GLLB-SC predicts that CB₄Cl₆O (R3m, No. 160) (remark: doubtful: the result may have an error that comes from the set-up or the analysis) has a mean electron mass of 3.18 electron masses.

optB88-vdW gives Mn₂P (P6₃/mmc, No. 194) an energy of formation of -0.21 eV per atom.

optPBE-vdW gives ordered Cs₂PdTe₁.₅Se₀.₅ (C2/m, No. 12) (Cm atomic arrangement with 0% mixed pairs) a hole mass (harmonic mean over directions) of 1.965 m_e.

PBEsol predicts that Ir₃CuAl₄ (I4/mmm, No. 139) (I4/mmm atomic arrangement with 50% mixed pairs) has a longitudinal speed of sound in a polycrystal of 5.456 km/s, a transverse speed of sound in a polycrystal of 2.929 km/s and an elastic Debye temperature of 410.8 K.

r2SCAN predicts that ordered Ag₅Te₂Se₀.₅S₀.₅ (C2, No. 5) (external pressure of 1.5 GPa) has a volume of 24.7 Å³ per atom.

MACE-MPA-0 (machine-learned potential) gives Zr₂AlO (P6₃/mmc, No. 194) (remark: doubtful: it relaxed to a cell whose proportions differ from the given one's by over 8%) a lowest optical phonon at the zone centre (negative if imaginary) of 72.90 cm⁻¹.

GFN1-xTB (tight binding) gives SnPbSi6C4Ge4 (Amm2) a volume of 17.1 Å³ per atom.

HSE06+D3(BJ) gives Ti3PtS8 (R-3m) (at 4.5 GPa) a calculated smallest direct gap of 0.505 eV.